Simulation summary

We ran HSE06 on r²SCAN geometries on an O atom (bonded to 2 Ga and 2 Zn; to 1 Ga and 2 Zn without the defect; 2.35 Å from the defect) at interstitial H (charge -1; as H on metal; nearest metals Ga at 1.6 Å, Zn at 1.7 Å, Ga at 3.1 Å, Ga at 3.1 Å and Ga at 3.1 Å) in reduced-density amorphous InGaZnO$_4$ (ρ = 5.53 g cm⁻³) (remark: such values missed their lab check; a learned potential made the glass; usually not the lowest form at this charge) and found that its ¹⁷O C_Q is 2.90 MHz.
We ran rev-vdW-DF2//r²SCAN+rVV10 on HfCl4 adsorbed on TiN(111) capped with a complete NH layer in place of the next N layer (0.93 nm² cell) (remark: not checked against measurements) and found that its molecular adsorption energy (negative if bound) is -1.31 eV.
We ran r²SCAN on 6R-CaSi2 (space group R-3m) (remark: not checked against measurements) and found that its Ca-s fraction of the projected DOS at the Fermi energy is 4 %, its Ca p-state weight in the summed PDOS at E$_F$ is 1 %, its Ca d-orbital share of the PDOS at E$_F$ is 28 %, its Si-s fraction of the projected DOS at the Fermi energy is 13 %, its Si p-state weight in the summed PDOS at E$_F$ is 45 % and its Si d-orbital share of the PDOS at E$_F$ is 8 %.
When interstitial hydrogen in amorphous indium gallium zinc oxide (In:Ga:Zn = 1:3:2) (168-atom sample no. 1, Fermi level at the conduction band minimum, against ½H2) is calculated with HSE (remark: a learned potential made the glass; the activation energy is too high, to judge by measurements), the formation plus migration energy for long-range diffusion, from the lowest-energy site, charge state +1 is 0.63 eV.
We ran HSE06 on r²SCAN geometries on a Zn atom (bonded to 4 O at 1.90 to 2.01 Å) in amorphous In-Ga-Zn-O (In:Ga:Zn = 5:1:6) (defect-free, quenched sample 2) (remark: such values missed their lab check; a learned potential made the glass) and found that its ⁶⁷Zn NMR quadrupolar coupling parameter C_Q is 15.1 MHz.
When Si–O bond cleavage in the silicon oxynitride cluster model Si(OSiH$_3$)$_2$(NH$_2$)-OSiH$_3$ by HF in aqueous solution (3 further explicit waters, etchant at 1 mol/L, associative path) is calculated with ωB97M-V/SMD//B3LYP-D4 (remark: this method missed its lab check), the E$_{elec}$(RC) rel. to isolated reactants is -38.8 kJ mol⁻¹, the electronic energy of TS1 (Si–F bond formation) relative to the isolated reactants is -48.0 kJ mol⁻¹, the first-intermediate (adduct) electronic energy relative to the free reactants is -107.9 kJ mol⁻¹, the TS2 electronic energy referenced to the free reactants (Si-O bond-forming step) is -83.2 kJ mol⁻¹, the electronic energy of the second intermediate (adduct) relative to the isolated reactants is -103.5 kJ mol⁻¹ and the ΔE$_{elec}$ of the third TS (3 H transfers) relative to the isolated reactants is -61.0 kJ mol⁻¹.
When polar orthorhombic HfO$_2$ containing Sn on 3.12% of cation sites and uncompensated V_O on 1.56% of O sites (stress-free, one quasi-random Hf31SnO63 cell, single domain, axis 1 the long one and 3 along the polarization as counted from fluorite) is calculated with r²SCAN (remark: not checked against measurements), the C$_{11}$ is 366 GPa, the C$_{22}$ is 391 GPa, the C$_{33}$ is 391 GPa, the C$_{23}$ is 125 GPa, the C$_{13}$ is 101 GPa and the C$_{12}$ is 133 GPa.
We ran harmonic transition-state theory on rev-vdW-DF2 on scission of surface-bound CCHCHCCHC into surface-bound CCHCHC and CHC on Rh(111) predosed with N to 4.0 atoms/nm² (1.01 nm² cell) (remark: this method missed its lab check on clean surfaces' barriers) and found that its log10 of the backward rate constant in site⁻¹ s⁻¹ at 300 °C and unit coverages is 3.1.
When an isolated pair of neutral Hg and Pb atoms (lowest electronic state found, relative to the separate atoms) is calculated with scalar-relativistic PBE0 (remark: not checked against measurements; lacks spin-orbit coupling, which matters here), the E$_{int}$ at R = 1.2 Å is 176.5 eV, the E$_{int}$ at R = 1.3 Å is 116.3 eV, the E$_{int}$ at R = 1.4 Å is 76.11 eV, the E$_{int}$ at R = 1.5 Å is 49.71 eV, the E$_{int}$ at R = 1.6 Å is 32.45 eV and the E$_{int}$ at R = 1.8 Å is 13.62 eV.
We ran r²SCAN+rVV10 on an isolated slab of 6 cation layers cleaved from bulk Fm-3m fluorite CeO$_2$ parallel to (100) (with 3 H2O taken up on each face per 29 Å² cell) (remark: not checked against measurements; some molecules are loosely bound and turn easily; sensitive to the arrangement of H) and found that its avg. bond length (cation layer no. 1 from the higher-vacuum-level surface) is 2.356 Å, its avg. bond length (cation layer no. 2 from the higher-vacuum-level surface) is 2.347 Å, its avg. bond length (cation layer no. 3 from the higher-vacuum-level surface) is 2.350 Å, its avg. bond length (cation layer no. 4 from the higher-vacuum-level surface) is 2.350 Å, its avg. bond length (cation layer no. 5 from the higher-vacuum-level surface) is 2.347 Å and its avg. bond length (cation layer no. 6 from the higher-vacuum-level surface) is 2.356 Å.
When the removal of one surface atom as SiCl4(g) on 4H-SiC(0001), with one H on each top Si atom, after adsorbing 6.1 HCl per nm² (0.98 nm² cell) is calculated with r²SCAN+rVV10 (remark: not checked against measurements; a rebuilt layer, which a real surface needn't reach; an upper bound; on the hexagonally stacked one of this polytype's two terraces), the removal energy of the most easily removed site found, with surface species providing any ligands is 1.48 eV.
When the ligand transfer F* + SiCl2(CH3)2 → Cl* + SiFCl(CH3)2, which hands Cl to a top Ti atom (originally bonded to 4 O and 2 F) on fluorinated anatase TiO2(101), with 10.3 F per nm² (1.16 nm² cell) is calculated with RPBE//r²SCAN+rVV10 (remark: r2SCAN+rVV10 missed its lab check on barriers; includes a rearrangement after desorption), the overall activation energy with desorption included, taken as the largest climb from any state to a later one is 2.00 eV.